Calculated properties

Sr$_3$CaRh$_4$Sn$_4$ in I4mm was studied in HSE06, where its volume equals 25.2 Å^3/atom.
Within r²SCAN, HfTi$_3$C$_2$N$_2$ in Pmmm is found to have a lattice constant a of 3.097 Å, a unit cell dimension b of 4.342 Å, a cell length c of 6.208 Å, a ρ of 7.442 g/cm³ and a nearest-neighbor distance averaged over all atoms of 2.152 Å.
Within PBEsol, NaInZrSe$_3$ in P2$_1$/m (constrained to the AgInZrSe$_3$ lattice) (remark: without LO-TO splitting) is found to have a highest optical phonon frequency at Γ of 303 cm-1.
Within HSE06, KCd$_2$InSe$_2$S$_2$ in Fmm2 (remark: doubtful: it relaxed to a cell whose proportions differ from the given one's by over 8%) is found to have a theoretical E$_{gap}$ of 1.99 eV.